Calculated properties

crystal, symmetry, case, method, result
WBO4, I41/amd, temperature: 300, Boltzmann equation in r2SCAN+U, "mean width of the phonons, as a share of their frequency, at 300 K by the Boltzmann equation in r2SCAN+U 0.60 %; share of the lattice thermal conductivity that is tunnelling between modes at 300 K by the Boltzmann equation in r2SCAN+U 1.00 %"
Sr4Re6O19, P-3m1, -, "r2SCAN, at 300 K with vibrations", volume at 300 K with vibrations by r2SCAN 14.43 Å³ per atom
CuBe4O5, P42/mmc, -, "r2SCAN+U, with HSE06's ε∞", "highest vibration at Γ, with the longitudinal shift 1076 cm⁻¹; width of negative permittivity between 770 and 1250 cm⁻¹ 212 cm⁻¹"
In2SbTe, "R-3m, No. 166", -, r2SCAN, volume 29 Å³/atom